Computed values

the gas-phase reaction WOBr → WO + Br was studied in a collision-limit estimate on r2SCAN-D4//PBE0-D3(BJ) with Lindemann falloff (remark: not checked against measurements; spin-orbit coupling is treated only roughly; a ground state's spin is unsure), where its log₁₀ k_ub (s⁻¹), upper bound at T = 300 °C and p(N2) = 100 Pa equals -28.6. the gas-phase reaction Al(CH3CH(CH2)CH3)2(CH3O) → Al(CH3CH(CH2)CH3)(CH3CHCH2)(CH3O) + CH3 was studied in a collision-limit estimate on CCSD(T)//PBE0-D3(BJ) with Lindemann falloff (remark: not checked against measurements), where its log₁₀ k_ub (s⁻¹), upper bound at T = 300 °C and p(N2) = 100 Pa equals -10.8.